Calculated properties

Q: What does r²SCAN give for tetragonal Cu$_2$FeInSe$_4$ (I$\bar{4}$2m, no. 121)?
A: The ρ is 5.567 g/cm3, the mean nearest-neighbour distance is 2.436 Å, the lattice parameter a is 5.710 Å, the cell length c is 11.23 Å and the mean distance between the iron site and the 4 closest atoms is 2.411 Å.

Q: What does r²SCAN give for tetragonal BInN$_2$ (P$\bar{4}$m2, no. 115) (pressure: 3 GPa)?
A: The lattice parameter a is 2.919 Å, the cell length c is 4.646 Å, the ρ is 6.446 g/cm3, the mean nearest-neighbour distance is 1.776 Å, the smallest first-neighbour distance of nitrogen is 1.666 Å and the distance from N to its farthest first-shell neighbor is 1.666 Å.

Task: estimate the MACE-MPA-0+D3(BJ) (machine-learned potential) result for IBr (P21/c).
Answer: lowest optical phonon frequency at Γ (imaginary shown as negative) 15.89 1/cm

Task: estimate the HSE result for orthorhombic ordered Hg$_{0.5}$Zn$_{0.5}$S (Pna2$_1$, no. 33) (biaxially strained by +2% in the (001) plane).
Answer: calculated minimum vertical band gap 1.681 eV, ΔE vs. the undeformed cell 6.843 meV per atom and average in-plane stress (tensile positive) 2.367 GPa

Q: What does SevenNet-l3i5 (machine-learned potential) give for orthorhombic AsMgMn$_2$N (Cmcm, no. 63) (remark: without LO-TO splitting)?
A: The ω$_{max}$(Γ) is 941 1/cm.

Q: What does r²SCAN give for tetragonal ordered In$_{0.5}$Ga$_{0.375}$Al$_{0.125}$P (P$\bar{4}$m2, no. 115) (remark: without LO-TO splitting)?
A: The ω$_{max}$(Γ) is 439 1/cm.

Task: estimate the OFR2 result for tetragonal MoSi$_2$Ta$_5$ (P$\bar{4}$m2, no. 115) (remark: doubtful: it includes the strain energy of another functional's geometry).
Answer: ΔH$_f$ -0.30 eV atom⁻¹

Q: What does PET-OMat-S (machine-learned potential) give for zinc-blende GaSb (F$\bar{4}$3m, no. 216) (+2.25% [110]/[001] shear strain)?
A: The ΔE vs. the undeformed cell is 1.838 meV per atom and the shear stress is 0.858 GPa.

Q: What does r²SCAN give for TaIr5 (C2/m) (on the lattice of TaPt5)?
A: The density of states within about 0.2 eV of the Fermi energy is 0.875 states/eV per atom.

Task: estimate the LDA result for cubic Cu$_2$InTa (Fm$\bar{3}$m, no. 225) (biaxially strained by +2% in the (110) plane).
Answer: density of states within about 0.2 eV of the Fermi energy 0.526 states/eV per atom and average Fermi velocity 3.261 10⁵ m/s

Task: estimate the GGA-PBEsol result for cubic Ba$_2$GeHg (Fm$\bar{3}$m, no. 225).
Answer: ΔH$_f$ -0.57 eV atom⁻¹

Task: estimate the r2SCAN+SOC result for tetragonal AlBTaTi$_2$ (P4/mmm, no. 123).
Answer: density of states within about 0.2 eV of the Fermi energy 0.544 states/eV per atom